{"formula": "CaBi2HfO6", "sg": "R3", "case": "Ge_Bi center (site 2 of 2), 1 of 6 replaced", "xc": "HSE", "substitution energy [eV]": 1.04}
{"formula": "CoNiSi4", "sg": "Pmmn", "case": "Cu_Co center, 1 of 4 replaced", "xc": "GGA-PBEsol", "remark": "doubtful", "substitution energy [eV]": 2.27}